Simulation summary

Task: estimate the DFT (PBEsol) result for Ag12SnGeS2O16 in I-4m2, #119.
Answer: energy relative to the composition-weighted average of Ag6GeSO8 and Ag6SnSO8 in their I41/amd forms 0.326 meV per atom